Simulation summary

| Crystal | Symmetry | System | Method | Remark | Result |
|---|---|---|---|---|---|
| anatase TiO2 with 4 Sb for Ti and 1 Ti vacancy in 12 formula units | - | lowest arrangement found, stress-free | DFT (LDA) | the same calculation in r2SCAN+rVV10 missed its lab check; the rutile cell can't hold a distortion that may lower it; these methods wrongly put other TiO2 phases below rutile | energy with the rutile phase taken as zero 44.9 meV per formula unit |
| Au on Si's site with added H near the interface of SiO2 on Si(001) | - | 3.6 Å into the Si from interface 1 | DFT-r2SCAN | one site in one model; shallow levels aren't counted | stable charge state q for EF = EV (Si) 0.00 e; thermodynamically stable charge state for EF at the Si CBM -1 e |
| 4H-silicon carbide | - | defect pair of vanadium at the Si position and the F interstitial, 4H polytype, charge -1, spin 1/2, on the hexagonal site of Si, about Cs symmetry, nucleus: C with 3 Si at 1.83 to 1.90 Å and 1 V at 2.03 Å, 2.03 Å from the atom with the most spin, mean of 3 alike | r²SCAN on HSE06 geometries | - | net spin within the atom's Voronoi cell -0.023 electrons |
| Rh at a Σ17(530)[001] STGB of bcc Mo | - | optimal segregation site, A = 0.87 nm² per solute atom | DFT-r2SCAN | - | d_min(Rh-Mo) at the Rh solute 2.48 angstrom; Q_Bader(Rh solute) -1.03 e; Rh solute Voronoi volume 16.0 Å^3 |
| (110) surface of tungsten with one adatom | - | reaction W(CO)5* + CO(g) → W(CO)6* at the added W atom (originally bonded to 4 W), simulation cell with a 1.77 nm² cross-section parallel to the surface | RPBE//r²SCAN+rVV10 | not checked against measurements; a state may be metastable | reaction energy of the ligand's uptake -0.58 eV |
| clean (010) surface of the β polymorph of Ga2O3 | - | band of the umbrella of CH3 bonded to Si (3 modes per cell) at the reacting site after the step SiMe3(NMe2) → SiMe3* + NMe2*, cell covering 1.4 square nanometres | r²SCAN+rVV10 | such values missed their lab check in r2SCAN+rVV10; the product may have lower forms | intensity-weighted average harmonic wavenumber 1264 cm^-1; harmonic wavenumber after deuteration (H → D) 1004 cm^-1 |
| wurtzite zinc oxide | P6_3mc, No. 186 | Ag–N complex (Ag_Zn–N_O), charge +3, spin 1/2, about Cs symmetry, nucleus: Zn with 3 O at 1.89 to 1.93 Å, 2.82 Å from the atom with the most spin, mean of 2 alike | DFT-HSE06 | the isotropic part lacks core polarization | isotropic part of the zinc-67 hyperfine coupling 2.92 MHz; b(⁶⁷Zn) (hyperfine convention A∥ = a + 2b) 1.08 MHz |
| InMe3 adsorbed on Ge(111), with one Cl on each top Ge atom | - | coverage 0.80 per nm², intact | r²SCAN+rVV10 | - | net Bader charge of the adsorbate 0.02 e; adsorption-induced vacuum level shift 0.05 eV |
| freestanding (101)-oriented monoclinic HfO2 (P21/c) thin film with a thickness of 8 cation layers | - | with 3 adsorbed H2O per face in a 41 Å² surface unit cell | r²SCAN+rVV10 | not checked against measurements; sensitive to the arrangement of H | size of the vacuum-level shift from one face to the other 0.00 eV; ΔIP vs. bare film (bulk VBM reference, mean of both surfaces) -0.23 eV |
| an extra Ru atom in amorphous Sc2O3 | - | charge -1, Fermi level at mid-gap, mean over cells' lowest sites | DD-PBE0 on r²SCAN geometries | not checked against measurements; a learned potential made the glass | solution energy referenced to the isolated Ru atom -0.62 eV |
| the reaction Al(CH3CH(CH2)CH3)3Cl* → Al(CH3CH(CH2)CH3)3* + Cl* on Al/Ir-terminated IrAl(110) | - | - | RPBE//rev-vdW-DF2 | a bond is so stretched that an adsorbate may be little more than its pieces; the saddle has no imaginary mode on a rigid slab; the barrier may be too low, as DFT didn't follow the whole path | energy barrier for the surface reaction from the adsorbed initial state 0.46 eV |
| bare Ru(0001) surface | - | band of the in-plane vibration of H bonded to three Ru (mixed with the up-and-down vibration of H bonded to three Ru; the higher in wavenumber of 2 such; one mode per cell) at the reacting site after the step C5H5* → C5H4* + H* (earlier: Cp is adsorbed alone), cell covering 1.0 square nanometres | DFT-PBEsol | not checked against measurements; the product may have lower forms | integrated IR absorption intensity per cell, polarised along the surface normal 0.3 km/mol |
| fluorinated monoclinic ZrO2(-111), with 18.0 F per nm² | - | reaction Zr(NH2)3* + F* + NH3(g) → Zr(NH2)4* + HF(g) at a top Zr atom (originally bonded to 6 F; already out on the surface, 6.4 Å from its lattice site), in a rebuilt form of the surface, 1.33 nm² cell | RPBE//r²SCAN+rVV10 | not checked against measurements; a state may be metastable; includes a rearrangement of the surface; the surface has many rebuilt forms, and lower ones may exist; the surface is metastable, as it has a lower form | reaction energy of the ligand's uptake 1.18 eV |
| h-BN | P63/mmc | O on N's site next to interstitial H, at the measured lattice, charge +1, spin 1/2, about Cs symmetry | r²SCAN on HSE06 geometries | - | net spin magnetization summed over all B sites 0.10 electrons; net spin magnetization summed over all H sites 0.33 electrons; net spin magnetization summed over all N sites 0.54 electrons; net spin magnetization summed over all O sites 0.04 electrons |
| SiHCl2 on Si-terminated NbSi2(10-12) with 3.9 preadsorbed N(CH3)2 per nm² | - | 1.53 nm² of surface per periodic cell | RPBE//rev-vdW-DF2 | the same calculation in rev-vdW-DF2 missed its lab check on clean surfaces; the surface itself rearranges; the layer rearranges into a higher form than its reference, and a lower one may exist | E_f [HCl(g)/SiH4(g)/H2(g) reference] -0.02 eV; adsorption energy relative to that on the clean surface (positive = destabilized) 1.54 eV |
| anatase-phase TiO2 with phosphorus substituting for 4 of the titanium atoms and 1 titanium vacancy in 16 formula units | - | lowest-energy configuration found, zero stress, space group P1 | r²SCAN+rVV10 | not checked against measurements | average bond length at the Ti sites 1.905 angstrom; smallest nearest-neighbor distance around Ti 1.764 angstrom; ECN of Ti 5; greatest distance of any Ti atom from its ideal site 0.60 angstrom; average bond length at the P sites 1.535 angstrom; smallest nearest-neighbor distance around P 1.482 angstrom |